DFT results

[DFT (PBEsol)] monoclinic Ba2PtAs2 (barium platinum arsenide) in #12, (010) facet, 8.5 Å thick: surface energy per unit area = 0.77 J/m²
[PBEsol+SOC] BaAgSn in P4/nmm, (100) surface, 12.2 Å film: surface energy per unit area = 0.63 J/m²
[HISS] tetragonal AgAlO2 (silver aluminate) in #122, (110) facet, 10.5 Å thick (remark: doubtful: it includes the strain energy of another functional's geometry): surface energy per unit area = 1.47 J/m²
[r2SCAN+SOC] tetragonal Rh3BSn (100) in #140, 8.6 Å thick (remark: doubtful: it includes the strain energy of another functional's geometry): surface energy per unit area = 1.70 J/m²
[hybrid DFT (HSE06)] triclinic CuTa2O6 (copper(II) tantalate) in #2, (100) facet, 3.6 Å thick (remark: not the ground state): surface energy per unit area = 0.67 J/m²
[r2SCAN+rVV10] hexagonal intermetallic Pd5AgSn3 (10-10) in #193, 13.7 Å thick: surface energy per unit area = 1.27 J/m²
[LDA (VWN)] B19 WIr (001), 4.8 Å thick (remark: doubtful: it includes the strain energy of another functional's geometry): surface energy per unit area = 2.91 J/m²
[DFT (r2SCAN)] monoclinic intermetallic BaCuSn (010) in #12, 4.4 Å thick: surface energy per unit area = 0.82 J/m²
[r2SCAN+D3(BJ)-ATM] tetragonal RbLi2F3 (rubidium lithium fluoride) in #139, (100) facet, 3.9 Å thick: surface energy per unit area = 0.56 J/m²
[r2SCAN+rVV10] hexagonal La2Cu3Si (lanthanum copper silicide) in #194, (10-10) facet, 4.8 Å thick: surface energy per unit area = 1.20 J/m²
[SevenNet-l3i5 (machine-learned potential)] triclinic intermetallic Pd5Au4Ag2 (100) in #2, 9.5 Å thick: surface energy per unit area = 1.26 J/m²
[PET-OMat-S (machine-learned potential)] tetragonal ScPt2Si2 (scandium platinum silicide) in #129, (100) facet, 11.6 Å thick: surface energy per unit area = 1.33 J/m²
[hybrid DFT (HSE06)] YScPd in Pnma, (001) surface, 8.3 Å film (remark: doubtful: it includes the strain energy of another functional's geometry): surface energy per unit area = 1.21 J/m²
[DFT (PBEsol)] Cs2Rh2NiS4 in Fmmm, (110) surface, 10.1 Å film: surface energy per unit area = 0.81 J/m²
[SevenNet-l3i5 (machine-learned potential)] Ni2CuSb in Fm-3m, (110) surface, 4.2 Å film: surface energy per unit area = 0.82 J/m²
[HSE12] CaPtSi in Pnma, (010) surface, 8.7 Å film (remark: doubtful: it includes the strain energy of another functional's geometry): surface energy per unit area = 1.06 J/m²
[PBEsol+U] cubic LaCrF6 (lanthanum chromium fluoride) in #225, (001) facet, 4.2 Å thick: surface energy per unit area = 0.69 J/m²
[hybrid DFT (HSE06)] hexagonal intermetallic Cu11Al (10-10) in #189, 11.4 Å thick (remark: doubtful: it includes the strain energy of another functional's geometry): surface energy per unit area = 1.57 J/m²
[r2SCAN+D3(BJ)+SOC] tetragonal Y4Ga2N (yttrium gallium nitride) in #139, (001) facet, 7.4 Å thick (remark: doubtful: it includes the strain energy of another functional's geometry): surface energy per unit area = 0.94 J/m²
[MACE-MPA-0 (machine-learned potential)] monoclinic intermetallic CaSc2Zn9 (100) in #12, 8.5 Å thick: surface energy per unit area = 1.12 J/m²
[HISS] orthorhombic Rb2NiS2 (rubidium nickel sulfide) in #71, (010) facet, 10.7 Å thick (remark: doubtful: it includes the strain energy of another functional's geometry): surface energy per unit area = 0.68 J/m²
[EAM (force field)] orthorhombic intermetallic CoPt3Ni2 (010) in #65, 5.7 Å thick: surface energy per unit area = 2.50 J/m²
[HISS] Ra2PbTeO6 in Fm-3m, (110) surface, 12.3 Å film (remark: doubtful: it includes the strain energy of another functional's geometry): surface energy per unit area = 0.61 J/m²
[PET-MAD-S 1.6 (machine-learned potential)] Tl2GeF6 in Fm-3m, (110) surface, 9.0 Å film: surface energy per unit area = 0.19 J/m²